- pristine NiAl(110), ordered monolayer of the phosphonic acid C10H6F17O3P (R-PO(OH)2 → RPO3* + H2, R = 1H,1H,2H,2H-perfluorodecyl), 2.47 molecules/nm², 2 per cell: r2SCAN+rVV10 on rev-vdW-DF2 geometries (remark: not checked against measurements) ΔE_rxn per molecule (vs uncoated surface + gas, negative if favourable) -2.99 eV, φ (uncoated substrate) 4.86 eV
- bare Ni(111), ordered monolayer of the carboxylic acid C12H24O2 (R-COOH → RCOO* + ½ H2, R = undecyl), 4.81 molecules per nm², 1 per cell: BEEF-vdW on rev-vdW-DF2 geometries (remark: not checked against measurements) ΔE_rxn per molecule (vs uncoated surface + gas, negative if favourable) -1.26 eV, φ (uncoated substrate) 5.28 eV
- Ge(111), with one H on each top Ge atom, ordered monolayer of the alkyne C8H6 (Ge-H* + R-C≡CH → Ge-CH=CHR*, R = phenyl), 4.81 molecules per nm², 2 per cell: rev-vdW-DF2 (remark: not checked against measurements) ΔE_rxn per molecule (vs uncoated surface + gas, negative if favourable) -2.21 eV, monolayer formation energy per unit area from the uncoated surface and the gas (negative if favourable) -10.7 eV/nm²
- pristine AlN(10-10), ordered monolayer of the amine C6H7N (R-NH2 → RNH2*, R = phenyl), 2.59 molecules/nm², 2 per cell: optB88-vdW on rev-vdW-DF2 geometries (remark: not checked against measurements; protons moved, so the layer isn't quite the equation's product) ΔE_rxn per molecule (vs uncoated surface + gas, negative if favourable) -3.28 eV
- 4H-SiC(0001) surface with 1 ML OH (one per outermost Si atom), ordered monolayer of the aminosilane C16H21NSi (O-H* + R-SiMe2(NMe2) → O-SiMe2R* + HNMe2, R = biphenyl-4-yl), 2.44 molecules/nm², 1 per cell: r2SCAN+rVV10 on rev-vdW-DF2 geometries (remark: not checked against measurements; on the hexagonally stacked one of this polytype's two terraces) ΔE_rxn per molecule (vs uncoated surface + gas, negative if favourable) -0.46 eV
- clean wurtzite ZnO(10-10) slab, ordered monolayer of the thiol C12H10S (R-SH → RS* + H*, R = biphenyl-4-yl, H* on a surface anion), 3.98 molecules/nm², 2 per cell: rev-vdW-DF2 (remark: not checked against measurements) ΔE_rxn per molecule (vs uncoated surface + gas, negative if favourable) -2.53 eV, monolayer formation energy per unit area from the uncoated surface and the gas (negative if favourable) -10.1 eV/nm²
- (110) face of bare tantalum, ordered monolayer of the phosphonic acid C6H7O3P (R-PO(OH)2 → RPO3* + H2, R = phenyl), 3.72 molecules/nm², 2 per cell: rev-vdW-DF2 (remark: not checked against measurements) ΔE_rxn per molecule (vs uncoated surface + gas, negative if favourable) -4.37 eV, monolayer formation energy per unit area from the uncoated surface and the gas (negative if favourable) -16.3 eV/nm², φ (uncoated substrate) 4.99 eV
- clean alpha-Al2O3 (0001), ordered monolayer of the phosphonic acid C11H26NO3P (R-PO(OH)2 → RPO3H* + H*, R = 11-aminoundecyl, H* on a surface anion), 2.56 molecules/nm², 1 per cell: BEEF-vdW on rev-vdW-DF2 geometries (remark: not checked against measurements; protons moved, so the layer isn't quite the equation's product; includes a rearrangement of the surface) ΔE_rxn per molecule (vs uncoated surface + gas, negative if favourable) -4.71 eV
- (110) face of bare tungsten, ordered monolayer of the phosphonic acid C11H26NO3P (R-PO(OH)2 → RPO3H* + ½ H2, R = 11-aminoundecyl), 4.04 molecules/nm², 2 per cell: optB88-vdW on rev-vdW-DF2 geometries (remark: not checked against measurements) ΔE_rxn per molecule (vs uncoated surface + gas, negative if favourable) -4.09 eV
- pristine RuO2(110), ordered monolayer of the amine C12H27N (R-NH2 → RNH2*, R = dodecyl), 5.1 molecules/nm², 2 per cell: r2SCAN+rVV10 on rev-vdW-DF2 geometries (remark: not checked against measurements; r2SCAN+rVV10's magnetism here may be an artefact; not every molecule is bonded to the surface; without spin, though the layer may be magnetic) ΔE_rxn per molecule (vs uncoated surface + gas, negative if favourable) -2.32 eV
- Si(111), with one OH on each top Si atom, ordered monolayer of the aminosilane C8H21NSi (O-H* + R-SiMe2(NMe2) → O-SiMe2R* + HNMe2, R = butyl), 2.23 molecules/nm², 2 per cell: r2SCAN+rVV10 on rev-vdW-DF2 geometries (remark: not checked against measurements) ΔE_rxn per molecule (vs uncoated surface + gas, negative if favourable) -1.08 eV
- (111) face of bare iridium, ordered monolayer of the alkyne C20H38 (R-C≡CH → RCC* + ½ H2, R = octadecyl), 3.93 molecules/nm², 1 per cell: r2SCAN+rVV10 on rev-vdW-DF2 geometries (remark: not checked against measurements; a thicker slab probably binds a little more strongly) ΔE_rxn per molecule (vs uncoated surface + gas, negative if favourable) -3.50 eV
- (111) face of bare copper, ordered monolayer of the carboxylic acid C8H8O2 (R-COOH → RCOO* + ½ H2, R = benzyl), 4.55 molecules/nm², 2 per cell: optB88-vdW on rev-vdW-DF2 geometries (remark: not checked against measurements) ΔE_rxn per molecule (vs uncoated surface + gas, negative if favourable) -1.30 eV
- hydroxylated rutile SnO2(110), with 4.7 terminal OH and 4.7 bridging OH per nm², ordered monolayer of the aminosilane C22H49NSi (O-H* + R-SiMe2(NMe2) → O-SiMe2R* + HNMe2, R = octadecyl), 3.11 molecules/nm², 2 per cell: BEEF-vdW on rev-vdW-DF2 geometries (remark: not checked against measurements; sensitive to the slab's thickness) ΔE_rxn per molecule (vs uncoated surface + gas, negative if favourable) -1.22 eV
- (111) face of bare rhodium, ordered monolayer of the sulfonic acid C6H6O3S (R-SO3H → RSO3* + ½ H2, R = phenyl), 4.6 molecules/nm², 2 per cell: BEEF-vdW on rev-vdW-DF2 geometries (remark: not checked against measurements) ΔE_rxn per molecule (vs uncoated surface + gas, negative if favourable) -0.82 eV, φ (uncoated substrate) 5.36 eV
- pristine TiC(100), ordered monolayer of the phosphonic acid C12H27O3P (R-PO(OH)2 → RPO3H* + ½ H2, R = dodecyl), 4.29 molecules/nm², 2 per cell: optB88-vdW on rev-vdW-DF2 geometries (remark: not checked against measurements) ΔE_rxn per molecule (vs uncoated surface + gas, negative if favourable) -3.32 eV